Calculated properties

We ran HSE06 on r²SCAN geometries on an O atom (neighbours Ga at 1.82 Å (which has 3 O), Ga at 1.88 Å (4 O), In at 2.21 Å (5 O); 2.78 Å from the defect) at an O vacancy (charge +1; the missing O was bonded to 2 In and 1 Ga; nearest metals Ga at 1.9 Å, In at 2.0 Å, In at 2.5 Å, Ga at 3.3 Å and In at 3.7 Å) in low-density amorphous structure of InGaZnO4 at 4.75 grams per cubic centimetre (remark: a learned potential made the glass; this form is never the stable one in HSE06) and found that its net s spin on the atom (in its PAW sphere) is 0.004 electrons and its net p spin on the atom (in its PAW sphere) is 0.056 electrons.